Simulation summary

Ba2ZnN2 (space group I4/mmm) was studied in HSE06, where its calculated VBM–CBM gap equals 1.28 eV.